Calculated properties

optB88-vdW//rev-vdW-DF2 predicts that the decomposition of surface-bound CH3C(C)CHC(C)CH3 to surface-bound CH3C(C)CHC(C)CH2 and hydrogen adatom on Ru(0001) (remark: the same calculation in rev-vdW-DF2 missed its lab check) has an E_a from the adsorbed reactant of 1.13 eV.

RPBE//rev-vdW-DF2 predicts that breakdown of CHCHO already adsorbed on molybdenum (321) into HCO* and CH* has an E_a from the adsorbed reactant of 0.93 eV.